Crystal	Symmetry	System	Functional	Remark	Result
beta-gallium sesquioxide	C2/m	Mg-S pair (Mg_Ga–S_O), charge +3, at a 6-fold site of Ga and a 3-fold site of O, C1 symmetry, atom: the defect's S, with 2 O, 1 Ga and 1 Mg as neighbours	r2SCAN meta-GGA	-	Einstein frequency along the stiffest axis (all other atoms fixed) 550 cm^-1; ν̃_E (intermediate-stiffness axis, all other atoms fixed) 520 cm^-1; Einstein wavenumber along the softest principal axis (all other atoms fixed) 397 cm^-1
AlN (aluminium nitride)	-	Mg-Si pair (Mg_Al–Si_Al), charge 0, C1 symmetry, atom: the defect's Si, with 4 N as neighbours	r2SCAN meta-GGA	-	Einstein frequency along the stiffest axis (all other atoms fixed) 588 cm^-1; ν̃_E (intermediate-stiffness axis, all other atoms fixed) 541 cm^-1; Einstein wavenumber along the softest principal axis (all other atoms fixed) 528 cm^-1
cubic boron nitride	-	C-C pair (C_B–C_B), charge 0, C2v symmetry, atom: the other of the defect's two C, with 3 N and 1 C as neighbours	r2SCAN meta-GGA	-	Einstein frequency along the stiffest axis (all other atoms fixed) 1056 cm^-1; ν̃_E (intermediate-stiffness axis, all other atoms fixed) 1044 cm^-1; Einstein wavenumber along the softest principal axis (all other atoms fixed) 802 cm^-1
sapphire (aluminum(III) oxide)	-	Y-O pair (Y_Al–Oᵢ), charge 0, C1 symmetry, atom: the defect's O, with 1 O, 1 Al and 1 Y as neighbours	r2SCAN meta-GGA	-	Einstein frequency along the stiffest axis (all other atoms fixed) 873 cm^-1; ν̃_E (intermediate-stiffness axis, all other atoms fixed) 644 cm^-1; Einstein wavenumber along the softest principal axis (all other atoms fixed) 388 cm^-1
4H-carborundum	-	O-O pair (O_C–O_C), 4H polytype, charge -1, C1 symmetry, atom: the defect's O with the shorter distance to its nearest Si, with 3 Si as neighbours	r2SCAN meta-GGA	-	Einstein frequency along the stiffest axis (all other atoms fixed) 750 cm^-1; ν̃_E (intermediate-stiffness axis, all other atoms fixed) 514 cm^-1; Einstein wavenumber along the softest principal axis (all other atoms fixed) 333 cm^-1
monoclinic zirconium(IV) oxide	P2₁/c	C-La pair (C_O–La_Zr), charge -1, at a 4-fold site of O, C1 symmetry, atom: the defect's C, with 1 O, 3 Zr and 1 La as neighbours	r2SCAN meta-GGA	-	Einstein frequency along the stiffest axis (all other atoms fixed) 817 cm^-1; ν̃_E (intermediate-stiffness axis, all other atoms fixed) 629 cm^-1; Einstein wavenumber along the softest principal axis (all other atoms fixed) 507 cm^-1
Si (elemental silicon)	-	B-Co pair (B_Si–Coᵢ), charge 0, C3v symmetry, atom: the defect's B, with 4 Si and 1 Co as neighbours	r2SCAN meta-GGA	-	Einstein frequency along the stiffest axis (all other atoms fixed) 615 cm^-1; ν̃_E (intermediate-stiffness axis, all other atoms fixed) 465 cm^-1; Einstein wavenumber along the softest principal axis (all other atoms fixed) 465 cm^-1
sinoite (disilicon dinitride oxide)	-	C-P pair (C_N–P_Si), charge +1, C1 symmetry, atom: the defect's C, with 1 P and 2 Si as neighbours	PBEsol at r2SCAN's lattice	-	Einstein frequency along the stiffest axis (all other atoms fixed) 943 cm^-1
GaN (gallium mononitride)	-	As-B pair (As_N–B_Ga), charge +1, Cs symmetry, atom: the defect's B, with 3 N and 1 As as neighbours	r2SCAN meta-GGA	-	Einstein frequency along the stiffest axis (all other atoms fixed) 686 cm^-1; ν̃_E (intermediate-stiffness axis, all other atoms fixed) 675 cm^-1; Einstein wavenumber along the softest principal axis (all other atoms fixed) 569 cm^-1
HfO₂ (hafnium(IV) oxide)	Pca2₁	N-Ti pair (N_O–Ti_Hf), charge +1, at a 3-fold site of O, C1 symmetry, atom: the defect's N, with 1 O, 1 Ti and 2 Hf as neighbours	r2SCAN meta-GGA	-	Einstein frequency along the stiffest axis (all other atoms fixed) 676 cm^-1; ν̃_E (intermediate-stiffness axis, all other atoms fixed) 543 cm^-1; Einstein wavenumber along the softest principal axis (all other atoms fixed) 429 cm^-1
2H-WSe2	P63/mmc	O on Se's site next to P on Se's site, 2H polytype, at the measured lattice, charge 0, C1 symmetry, atom: the defect's P, with 3 W as neighbours	r2SCAN meta-GGA	-	Einstein frequency along the stiffest axis (all other atoms fixed) 345 cm^-1; ν̃_E (intermediate-stiffness axis, all other atoms fixed) 335 cm^-1; Einstein wavenumber along the softest principal axis (all other atoms fixed) 329 cm^-1
cubic diamond (carbon)	-	B-Si pair (B_C–Si_C), charge +1, C3v symmetry, atom: the defect's B, with 3 C and 1 Si as neighbours	HSE06 at r2SCAN's lattice	-	Einstein frequency along the stiffest axis (all other atoms fixed) 1031 cm^-1
zinc-blende Si₀.₅Ge₀.₅	-	F-O pair (Fᵢ–Oᵢ), an ordered alloy, charge +1, Cs symmetry, atom: the defect's F, with 1 Si and 1 Ge as neighbours	r2SCAN meta-GGA	-	Einstein frequency along the stiffest axis (all other atoms fixed) 576 cm^-1; ν̃_E (intermediate-stiffness axis, all other atoms fixed) 253 cm^-1; Einstein wavenumber along the softest principal axis (all other atoms fixed) 158 cm^-1
ordered Hf₀.₅Zr₀.₅O₂	Pc	F-Si pair (F_O–Si_Hf), polar orthorhombic phase, Hf and Zr in alternate (001) planes, charge -1, at a 4-fold site of O, C1 symmetry, atom: the defect's F, with 1 Hf, 2 Zr and 3 O as neighbours	HSE06 at r2SCAN's lattice	-	Einstein frequency along the stiffest axis (all other atoms fixed) 472 cm^-1
hafnon (hafnium(IV) silicate)	-	P-vacancy pair (P_Si–V_Si), charge -3, C1 symmetry, atom: the defect's P, with 4 O as neighbours	r2SCAN meta-GGA	the structure may be metastable in r2SCAN	Einstein frequency along the stiffest axis (all other atoms fixed) 820 cm^-1; ν̃_E (intermediate-stiffness axis, all other atoms fixed) 721 cm^-1; Einstein wavenumber along the softest principal axis (all other atoms fixed) 707 cm^-1
zinc-blende CdTe	F-43m	vacancy of Cd next to interstitial H, charge +1, Cs symmetry, atom: the defect's H, with 1 Te as neighbours	r2SCAN meta-GGA	-	Einstein frequency along the stiffest axis (all other atoms fixed) 2069 cm^-1; ν̃_E (intermediate-stiffness axis, all other atoms fixed) 378 cm^-1; Einstein wavenumber along the softest principal axis (all other atoms fixed) 375 cm^-1
2H-tungsten(IV) sulfide	P6₃/mmc	C-vacancy pair (C_S–V_W), 2H polytype, at the measured lattice, charge 0, C1 symmetry, atom: the defect's C, with 3 S and 2 W as neighbours	r2SCAN meta-GGA	-	Einstein frequency along the stiffest axis (all other atoms fixed) 767 cm^-1; ν̃_E (intermediate-stiffness axis, all other atoms fixed) 708 cm^-1; Einstein wavenumber along the softest principal axis (all other atoms fixed) 475 cm^-1
zinc-blende InP	F-43m	C on P's site next to Sn on In's site, charge 0, C3v symmetry, atom: the defect's C, with 1 Sn and 3 In as neighbours	r2SCAN meta-GGA	-	Einstein frequency along the stiffest axis (all other atoms fixed) 522 cm^-1; ν̃_E (intermediate-stiffness axis, all other atoms fixed) 490 cm^-1; Einstein wavenumber along the softest principal axis (all other atoms fixed) 490 cm^-1
cubic Y2O3	Ia-3	interstitial H next to interstitial H, charge 0, C1 symmetry, atom: the defect's H nearest to O, with 1 O and 3 Y as neighbours	r2SCAN meta-GGA	the structure may be metastable in r2SCAN	Einstein frequency along the stiffest axis (all other atoms fixed) 3312 cm^-1; ν̃_E (intermediate-stiffness axis, all other atoms fixed) 909 cm^-1; Einstein wavenumber along the softest principal axis (all other atoms fixed) 749 cm^-1
cubic scandium sesquioxide	Ia3̄	Al-Zr pair (Al_Sc–Zr_Sc), charge -1, C1 symmetry, atom: the defect's Al, with 6 O as neighbours	r2SCAN meta-GGA	-	Einstein frequency along the stiffest axis (all other atoms fixed) 439 cm^-1; ν̃_E (intermediate-stiffness axis, all other atoms fixed) 368 cm^-1; Einstein wavenumber along the softest principal axis (all other atoms fixed) 330 cm^-1; Einstein frequency along the stiffest axis (all other atoms fixed, 80-site supercell, single k-point) 435 cm^-1
α-tin(II) oxide	P4/nmm	F-H pair (F_O–Hᵢ), charge +2, C1 symmetry, atom: the defect's F, with 4 Sn, 4 O and 1 H as neighbours	r2SCAN meta-GGA	-	Einstein frequency along the stiffest axis (all other atoms fixed) 327 cm^-1; ν̃_E (intermediate-stiffness axis, all other atoms fixed) 224 cm^-1; Einstein wavenumber along the softest principal axis (all other atoms fixed) 150 cm^-1